At the PBEsol level, Al4GeAs2Se [I-42m] shows an enthalpy of formation of -0.4 eV atom⁻¹.
At the GAM level, CaZn2TeO6 [R3] (remark: doubtful: it includes the strain energy of another functional's geometry) shows an enthalpy of formation of -1.5 eV atom⁻¹.
According to PET-OMAD-S+D3(BJ) (machine-learned potential), Sb3GaS4Te2 [Cm] (remark: doubtful: this method may have relaxed the cell to another structure than the given one) has an enthalpy of formation of -0.3 eV atom⁻¹.
At the r²SCAN level, Nb2AlLuO8 [Cm] shows an enthalpy of formation of -3.1 eV atom⁻¹.
According to PET-OMat-S (machine-learned potential), Cd2Mg2SeTe3 [Amm2] has an enthalpy of formation of -0.7 eV atom⁻¹.
According to r²SCAN, LaAcK2Te4 [P2/m] has an enthalpy of formation of -1.8 eV atom⁻¹.
According to BEEF-vdW, Pb2Tl2S3 [C2/m] has an enthalpy of formation of -0.5 eV atom⁻¹.
At the MACE-MPA-0 (machine-learned potential) level, InLaSi2 [P-3m1] shows an enthalpy of formation of -0.4 eV atom⁻¹.
At the AM05 level, Bi3Zr4AsSe4 [Cm] (remark: doubtful: it includes the strain energy of another functional's geometry) shows an enthalpy of formation of -0.9 eV atom⁻¹.
At the LDA level, Pb6Se3S2 [C2/m] (remark: doubtful: it includes the strain energy of another functional's geometry) shows an enthalpy of formation of -0.4 eV atom⁻¹.
According to r²SCAN, ZnCd5TeS3Se2 [Cm] has an enthalpy of formation of -0.7 eV atom⁻¹.
According to r²SCAN, Pb5Si2C [Cmm2] has an enthalpy of formation of 0.5 eV atom⁻¹.
At the SevenNet-l3i5 (machine-learned potential) level, Mg3GaO [Pm-3m] shows an enthalpy of formation of -1.0 eV atom⁻¹.
According to PBEsol, Ti2NbW3N6 [R3] has an enthalpy of formation of -1.0 eV atom⁻¹.
According to LDA, Zr2ScMgN [P4/mmm] has an enthalpy of formation of -0.9 eV atom⁻¹.
According to SG4, Au4SnSiBi4 [Pm] has an enthalpy of formation of 0.0 eV atom⁻¹.
At the r2SCAN+D3(BJ)-ATM level, SnRu2Ba [R-3m] shows an enthalpy of formation of 0.0 eV atom⁻¹.
According to r2SCAN+D3(BJ)-ATM, Y4Te3Se4 [C2/m] (remark: doubtful: it includes the strain energy of another functional's geometry) has an enthalpy of formation of -1.9 eV atom⁻¹.
At the HSE06 level, Hf2ZrB6 [P6/mmm] (remark: doubtful: it includes the strain energy of another functional's geometry) shows an enthalpy of formation of -1.1 eV atom⁻¹.
According to HSE06, CdRhNiIn [F-43m] has an enthalpy of formation of -0.3 eV atom⁻¹.
At the LDA level, Nb4S5Se3 [Cm] (remark: doubtful: it includes the strain energy of another functional's geometry) shows an enthalpy of formation of -1.2 eV atom⁻¹.
According to MS-PBEl, GaNbTaB [Cm] has an enthalpy of formation of -0.5 eV atom⁻¹.
At the HSE06 level, HgAgNaGeSSe3 [P1] shows an enthalpy of formation of -0.5 eV atom⁻¹.
At the r²SCAN level, CsScSe2 [R3m] shows an enthalpy of formation of -1.8 eV atom⁻¹.